First-principles data

α-quartz SiO2(10-10) with 7.6 vicinal silanols per nm², etch step (*O)SiF3 + HCl(g) → *OH + SiClF3(g) (HCl breaking the last Si-O back bond; once the site has reacted with 2 HF), A_cell = 1.31 nm² by r2SCAN+rVV10 => r(O–H) (newly formed bond, product) 0.97 Å